Calculated properties

amorphous Y0.7In0.3O1.5 on 4H-SiC
functional: r2SCAN with hybrid band edges
remark: a learned potential made the glass
hole barrier: 2.08 eV

PtTl gate on a-SiO2
functional: r2SCAN with HSE06 band edges
remark: a learned potential made the glass; doubtful
hole barrier: 5.44 eV